Calculated properties

Sc$_5$HfN$_4$ (C2/m, #12) / MACE-MPA-0 (machine-learned potential) / frequency of the lowest Γ-point optical mode (negative values denote imaginary frequencies) 130.0 cm^-1
Mn$_6$GaGe (P-6m2, #187), nickel incorporated on the manganese sublattice (site 2 of 2), substituted fraction x = 1/18 / DFT-PBEsol (remark: doubtful: the cells may be in different spin or electronic states, so their differences needn't come from the stated change) / substitutional energy -0.7 eV
CdO (Pm-3n) / hybrid DFT (HSE06) / cell parameter a 6.245 Å / mass per unit volume 5.254 g/cm^3 / average nearest-neighbor distance ⟨d$_{NN}$⟩ 2.208 Å / shortest interatomic contact 2.208 Å; vs experiment: CdO (rock-salt, Fm-3m): density 8.2 g/cm³
Ti$_2$Al$_2$Hf$_2$C$_5$ (R-3m, #166), silicon incorporated on the carbon sublattice (5-fold site), substituted fraction x = 1/15 / DFT (LDA) (remark: doubtful: it includes the strain energy of another functional's geometry) / substitutional energy 0.9 eV
RbGeSbBr6 (P312), neutral Rb interstitial, 27-atom cell / MS1 / total spin magnetic moment of the cell 1.001 μ_B
Ti$_5$In$_4$, (110)-oriented slab, roughly 7 angstroms thick / hybrid DFT (HSE06) / calculated band gap E$_g$ 0.0 eV
Nb$_{11}$AsTe$_4$ (Cm, #8) / vdW-DF / DOS within ~0.4 eV of E$_F$ 0.618 states/eV per atom
MoSe2 (Pa-3) / hybrid DFT (HSE06) / net spin moment 0.7 μB per atom
CaPd$_2$GeSi (I4mm, #107), tin incorporated on the silicon sublattice, substituted fraction x = 1/5 / BLYP / DOS within ~0.4 eV of E$_F$ 0.506 states/eV per atom
BaLaNO (R3m) / DFT (r2SCAN) / average volume per atom 20 Å^3/atom
ScAuAg, (100) film, about 9 Å thick / HISS+SOC / calculated band gap E$_g$ 0.0 eV
TaWMo2 (P4/mmm), (110) surface, 6.7 Å film / DFT (LDA) / WF 4.6 eV
Cd2HgZn2S5 (Cm), neutral Zn vacancy (site 2 of 2), 30-atom cell / DFT (r2SCAN) / avg. 1NN radial relaxation around the defect (+ outward, − inward) 0.002 Å / maximum displacement of a host atom from its unrelaxed position 0.111 Å
V5RuFe4 (P4/mmm) / MACE-MPA-0 (machine-learned potential) / G$_{Hill}$ 42.88 GPa / Hill-averaged Young's modulus 119.2 GPa / elastic stiffness constant C$_{11}$ 203.6 GPa / elastic stiffness constant C$_{12}$ 179.8 GPa / elastic stiffness constant C$_{13}$ 160.7 GPa / elastic stiffness constant C$_{33}$ 213.2 GPa
ordered Sb$_2$Se$_{1.5}$Te$_{1.5}$ (Immm, #71), (1 0 0)-oriented surface, 8.5 Å thick film / r²SCAN+rVV10 (remark: doubtful: it includes the strain energy of another functional's geometry) / E$_{surf}$ 0.4 J m-2
InAlPSb (P2221), As substituting for Sb, 25% As / LC-ωPBE (remark: doubtful: differences from other cells or methods may come from unequal k-meshes, smearings or other settings) / calculated largest energy gap near the Fermi level 5.303 eV / calculated HOMO-LUMO gap 5.303 eV
indium titanate (Cmcm, #63), nitrogen incorporated on the oxygen sublattice (2-fold site), substituted fraction x = 1/30 / hybrid DFT (HSE06) (remark: doubtful) / calculated largest energy gap near the Fermi level 2.042 eV
Sc$_2$Mn$_2$Ga$_2$C (C2/m, #12), (0 1 0)-oriented surface, 6.6 Å thick film / hybrid DFT (HSE06) / DOS within ~0.2 eV of E$_F$ 0.346 states/eV per atom / spin polarization near E$_F$ 33.46 % / largest atomic spin magnetic moment 3.533 μ_B
rubidium hexafluoroscandate (Fm-3m, #225) / HISS / calculated band gap E$_g$ 9.3 eV
Ba4Ag2O (P21/m), neutral Ba vacancy (14-fold site), 28-atom cell / r²SCAN+SOC / DOS within ~0.4 eV of E$_F$ 0.697 states/eV per atom
CaAu6Zn6 (C2/m), Ag substituting for Zn (site 2 of 2), 1 in 12 / hybrid DFT (HSE06) / DOS within ~0.4 eV of E$_F$ 0.257 states/eV per atom
La$_2$Rh$_3$Zn (P6$_3$/mmc, #194), (10-10)-oriented surface, 14.5 Å thick film / r²SCAN+SOC / DOS within ~0.2 eV of E$_F$ 0.646 states/eV per atom
InSnBi (P3m1), (11-20) surface, 6.8 Å film / DFT-PBEsol (remark: doubtful) / DOS within ~0.2 eV of E$_F$ 0.379 states/eV per atom
MgNiSi$_3$ (C2/m, #12), cobalt incorporated on the nickel sublattice, substituted fraction x = 1/10 / DFT (r2SCAN) / DOS within ~0.4 eV of E$_F$ 0.240 states/eV per atom